DFT-r2SCAN predicts that Pd2TiIn (P6_3/mmc) has an unscreened intraband plasma energy of 3.35 eV, an unscreened plasma energy (minimum over polarisation directions) of 2.48 eV, a position of the lowest plasmon resonance of 10.53 eV, an interband absorption onset energy of 0.44 eV, a localized surface plasmon resonance quality factor −ε1/ε2 at 633 nm of 0.01 and a solar absorptivity of the opaque material of 44 %.
r2SCAN with spin–orbit coupling predicts that LaCu3S3 (P-31m) has a spin-splitting energy ΔE (VB) of 0.00 meV, a spin-splitting coefficient αVB of 0.00 eV Å, a spin-splitting energy ΔE (CB) of 0.00 meV and a spin-splitting coefficient αCB of 0.00 eV Å.
DFT-r2SCAN predicts that BaLaAu2 (Pmn2_1) has a formation energy from the elements of -0.8 eV/atom.
r2SCAN shifted to the HSE06 gap predicts that Ba2Sr(BO3)2 (R-3m) has an ordinary-ray index of refraction at a wavelength of 589 nm of 1.80 and a refractive index at 589 nm for light polarized along c of 1.72.
r2SCAN+rVV10 gives C7H3KN2O6 (C2/c) a ⟨V_Bader⟩(K) of 19.6 Å^3, a ⟨V_Bader⟩(C) of 9.0 Å^3, a ⟨V_Bader⟩(O) of 16.8 Å^3, a ⟨V_Bader⟩(N) of 6.6 Å^3 and a ⟨V_Bader⟩(H) of 5.6 Å^3.
DFT-r2SCAN predicts that YSc2Mg6 (P6/mmm) has a reflectivity at 450 nm of 51 %, a reflectivity at 550 nm of 63 %, a reflectivity at 633 nm of 68 % and a reflectivity at 650 nm of 67 %.
r2SCAN+rVV10 predicts that Rb2YInCl6 (P21/c) has a cell volume per atom of 32 A^3/atom.
r2SCAN+rVV10 predicts that scandium sesquitelluride (Sc2Te3) (P-1) has a modulus of elasticity in shear of 28.5 GPa, a tensile modulus of 69.9 GPa, a Poisson ratio of 0.22, a density of 5.27 g/cm^3, a bulk modulus (K) of 42.3 GPa and an A^U of 0.04. Experiment gives Sc2Te3 (phase not stated) a density of 5.29 g/cm³.
r2SCAN+rVV10 gives alphaII-oxovanadium(V) phosphate a single-crystal elastic constant C11 of 209 GPa, a single-crystal elastic constant C12 of 17.8 GPa, a single-crystal elastic constant C13 of 25.6 GPa, a single-crystal elastic constant C33 of 50.7 GPa, a single-crystal elastic constant C44 of 40.7 GPa and a single-crystal elastic constant C66 of 82.3 GPa.
DFT-r2SCAN gives Tb2Ni2Sn (Immm) a reflectivity at 450 nm of 49 %, a reflectivity at 550 nm of 54 %, a reflectivity at 633 nm of 55 % and a reflectivity at 650 nm of 55 %.
r2SCAN+U+rVV10 predicts that Li2Mn2Cl7 (C2/m) has a cell volume per atom of 24 A^3/atom.
r2SCAN+U predicts that V3Mo(PO4)6 (P1) has a single-crystal elastic constant C45 of 5.4 GPa, a single-crystal elastic constant C46 of 11.8 GPa and a single-crystal elastic constant C56 of 10.4 GPa.